## bixbyite In2O3 in Ia-3, Si dopant on an In site, S6 geometry, q = +1
HSE06 at r2SCAN's lattice results
remark: further local modes may be missing
⟨d(Si–O)⟩ over 6 O neighbors of the defect Si: 1.865 Å